Computed values

According to r2SCAN+rVV10, the reaction O-H* + HfI4 → O-HfI3* + HI at a full inhibitor layer of butylphosphonic acid (bound by BuPO3H2 + OH* → PC4H10O3* + H2O; 3.4 per nm²) on amorphous SiO2 surface bearing 4.1 OH groups per nm² (in-plane cell area 1.45 nm²) (remark: an unconfirmed saddle; one patch of a glass that a learned potential made; the slab has a lower form) has a d(H–I) of the reacting pair at the TS of 1.74 Å, a d(Hf–O) of the reacting pair at the TS of 2.21 Å, a d(O–H) of the reacting pair at the TS of 1.62 Å and a d(Hf–I) of the reacting pair at the TS of 3.06 Å.